r2SCAN+rVV10 gives a surface Si atom (bonded to Si and 2 Ge, and to Cl of the adsorbate; 0.5 Å below the adsorbate-free surface's top heavy atom) beside reacted Si2Cl6 (split into Cl5Si2 (on Ge) and Cl (on Si)) on bare Si0.5Ge0.5(100), with buckled dimers (p(2×2)) (coverage 0.82 per nm²) (remark: one random arrangement of the alloy; other products may be lower) a bond length Si-Si of 2.35 Å, a shortest bond length Si-Ge of 2.40 Å, a longest bond length Si-Ge of 2.45 Å and a bond length Si-Cl (to the adsorbate) of 2.08 Å.